Calculated properties

With HSE06 hybrid DFT, we obtain for Ba5Hf4Se13 in No. 139 (on the lattice of Ba5Hf4S13) a calculated direct band gap of 0.665 eV.
With r2SCAN meta-GGA, we obtain for LaCu2O4 in No. 88 an E_f of -1.89 eV per atom.